Computed values

crystal	space group	functional	calculated E_gap [eV]
Co-Pd-Pt-Ni compound CoPdPt6Ni6	Cm, no. 8	r2SCAN	0.0
Ba-Ir-Cu compound BaIrCu2	R-3m, no. 166	v2-sregTM	0.0